At the r2SCAN level, Mn_Ga (next to 4 N) in AsGa3N2 (P63mc, no. 186) (1 in 24) (remark: doubtful: the moment doesn't fit the electron count, so bands are partly filled on this k-mesh) shows a total spin moment per cell of 4.668 μB and a largest local magnetic moment (spin contribution) of 4.136 μB.

At the r2SCANh level, Cu_Cd in CdGe2O7Sn (Imma, no. 74) (1 in 4) shows a total spin moment per cell of 1 μB and a largest local magnetic moment (spin contribution) of 0.739 μB.

According to HLE17, As_Se in a sheet of HgSe2Te (1 in 24) has a total spin moment per cell of 1 μB and a largest local magnetic moment (spin contribution) of 0.117 μB.

At the HSE06+D3(BJ) level, Cd_In (site 2 of 7) in GaIn7S2Se6 (P3m1, no. 156) (1 in 21) (remark: doubtful) shows a total spin moment per cell of 0.987 μB.